Calculated properties

α-aluminum oxide (R-3c), Ge(Al)-La(Al) pair by HSE06 (remark: some electrons of Ge_Al–La_Al(-3) may be the host's own) → net spin moment at charge -3 0 Bohr magnetons
HfSiO4 (I41/amd), B on Si's site next to La on Hf's site by HSE06 → net spin moment at charge 0 0 Bohr magnetons, net spin moment at charge -1 1 Bohr magnetons, net spin moment at charge -2 0 Bohr magnetons
monoclinic hafnia (P2_1/c), Ti(Hf)-F(i) pair by HSE06 (remark: the host may rearrange around Ti_Hf–F_i(0); Ti_Hf–F_i can rearrange into a lower defect) → net spin moment at charge 0 1 Bohr magnetons
zinc-blende indium(III) phosphide (F-43m), Zn(In)-V(In) pair by HSE06 (remark: Zn_In–v_In can rearrange into a lower defect) → net spin moment at charge -3 1 Bohr magnetons